Computed values

| compound | space group | system | functional | remark | net spin on the atom (in its Voronoi cell) [electrons] |
|---|---|---|---|---|---|
| monoclinic hafnium dioxide | P2_1/c | defect pair of a substitutional Ti impurity at the Hf site and a substitutional Ca impurity at the Hf site, charge -1, spin 1/2, about C1 symmetry, nucleus: Hf with 7 O at 2.04 to 2.21 Å, 2.17 Å from the atom with the most spin | DD-PBE0 on HSE06 geometries | this charge is never the stable one | -0.006 |